A Zn atom (bonded to 4 O; 3.99 Å from the defect) at an O vacancy holding two H (charge +2; as one H on metal and a hydroxyl; the missing O was bonded to 1 Ga and 3 Zn; nearest metals Ga at 1.7 Å, Zn at 2.3 Å, Zn at 2.8 Å, Zn at 3.0 Å and Zn at 3.4 Å) in a-Ga-Zn-O (cation ratio Ga:Zn = 1:2) was studied in r²SCAN (remark: such values missed their lab check; a learned potential made the glass), where its ⁶⁷Zn quadrupole coupling constant (C_Q) equals -6.8 MHz and its η_Q equals 0.80.
The band of the O-H stretch of hydrogen-bonded OH bonded to Ga and In (one mode per cell) at the reacting site before the step O-MoO2Cl* + H2O → O-MoO2(OH)* + HCl (earlier: MoO2Cl2 binds at O-H and loses Cl as HCl) on amorphous InGaZnO4 surface carrying 6.9 × 10¹⁴ OH/cm² (slab model with a cell area of 1.2 nm²) was studied in GGA-PBEsol (remark: not checked against measurements; one small patch, and a learned potential made the glass; rough, from few k-points), where its I_IR per cell (in-plane, x + y) equals 2300 km/mol.
C substituting for B next to C substituting for B in cubic BN (space group F-43m) (C2v-symmetric defect, net charge 0) was studied in HSE06 at r2SCAN's lattice, where its mean C–N bond length over 3 bonds for the other of the two C atoms in the defect equals 1.467 Å and its average distance between one of the two defect C atoms and 3 neighboring N atoms equals 1.467 Å.
Within HISS, H interstitial in amorphous Sn-Zn-O (Sn:Zn = 1:2) (154-atom supercell, sample 5, E_F at the CBM, referenced to ½H2) (remark: a learned potential made the glass; the activation energy is too high, to judge by measurements on In-Ga-Zn oxides) is found to have a sum of the lowest formation energy and the long-range migration barrier, charge +1 of 0.56 eV.
Intact adsorbed WF6 on β-Si3N4(10-10) slab terminated by 4.5 NH2 and 4.5 NH per square nanometer of surface (θ = 0.76 nm⁻²) was studied in r2SCAN on r2SCAN+rVV10 geometries (remark: a bond of the surface opens), where its ΔE_vac (adsorbate-covered minus adsorbate-free surface) equals 1.29 eV.
An O atom (bonded to 3 In and 1 Zn; 3.34 Å from the defect) at interstitial H (charge -1; as a hydroxyl; nearest metals Zn at 2.4 Å, Zn at 2.4 Å, In at 2.6 Å, In at 2.7 Å and Zn at 2.7 Å) in amorphous In-Zn oxide (In:Zn = 1:2) was studied in LAK on r2SCAN geometries (remark: such values missed their lab check; a learned potential made the glass; it may ionize in a larger cell; metals trap two of the electrons, and in HSE06 such forms are almost never as stable as charge +1; includes a lasting rearrangement of the glass), where its C_Q(¹⁷O) equals 1.95 MHz.
the reaction Si(CH3)2(N(CH3)2)(OCH3)(g) + CH3OH(g) → Si(CH3)(N(CH3)2)(OCH3)2(g) + CH4(g) was studied in transition-state theory with Eckart tunneling on ωB97M-V//ωB97X-D3(BJ) (remark: this method missed its lab check on rates), where its log10 of the per-collision reaction probability at 100 °C in the high-pressure limit equals -29.6, its log10 of the per-collision reaction probability at 200 °C in the high-pressure limit equals -24.8, its log10 of the per-collision reaction probability at 300 °C in the high-pressure limit equals -21.6 and its log10 of the per-collision reaction probability at 400 °C in the high-pressure limit equals -19.3.
Within transition-state theory on RPBE with r2SCAN+rVV10's prefactor, a Ni adatom on Au(100) (remark: the same calculation in r2SCAN+rVV10 missed its lab check on barriers; the prefactor is assumed, and may be tenfold off) is found to have a k_ex per path, adatom ↔ surface atom (T = 25 °C) of 4.2e+10 s⁻¹ and a k_ex per path, adatom ↔ surface atom (T = 100 °C) of 1.1e+11 s⁻¹.
the reaction SiH3N(CH3)2* → N(CH3)2* + SiH3* on Ru/Si-terminated CsCl-type RuSi(110) precovered with 4.1 N(CH3)2 per nm² (periodic surface cell of 0.97 square nanometres) was studied in optB88-vdW//rev-vdW-DF2 (remark: the same calculation in rev-vdW-DF2 missed its lab check on clean surfaces' barriers; the surface itself rearranges; the layer rearranges into a higher form than its reference, and a lower one may exist; a pose with a barely broken bond is lower; an adsorbed state may be short-lived; the saddle has no imaginary mode on a rigid slab; further bonds break past the saddle), where its E_a from the adsorbed reactant equals 1.66 eV.
the bond scission of adsorbed CH3C(O)CHC(CH2)O that gives CH2C(O)CHC(CH2)O* and H* on rhodium (100) was studied in non-spin-polarized r2SCAN+rVV10//rev-vdW-DF2 in VASP (remark: the same calculation in rev-vdW-DF2 missed its lab check; these minima needn't be the lowest), where its E_TS − E_min, with min the local minimum just before the transition state equals 0.133 eV and its reverse barrier height measured from the first local minimum past the saddle point equals 0.653 eV.
Within LAK on r2SCAN geometries, a Ga atom (bonded to 5 O; 3.97 Å from the defect) at an O vacancy holding one H (charge -1; as H on metal; the missing O was bonded to 2 Ga and 1 Zn; nearest metals Ga at 1.7 Å, Zn at 1.9 Å, Ga at 2.5 Å, Zn at 3.2 Å and Ga at 3.3 Å) in amorphous In-Ga-Zn oxide (In:Ga:Zn = 1:3:6) (remark: such values missed their lab check; a learned potential made the glass; it may ionize in a larger cell; metals trap two of the electrons, and in HSE06 such forms are almost never as stable as charge +1) is found to have a ⁷¹Ga quadrupolar coupling constant C_Q of -19.8 MHz.
the reaction in water from reactants SiF3(NHCH3) and H3PO4 to products CH3(NH2) and SiF3(OP(O)(OH)2) (non-ionized species at 1 mol·L⁻¹ in pure water, solvent not modeled explicitly) was studied in DLPNO-CCSD(T)/CBS//B3LYP-D4 plus ωB97M-V/SMD solvation (remark: checked against only a few measurements), where its Gibbs free energy of reaction at 25 °C equals -17.5 kJ/mol.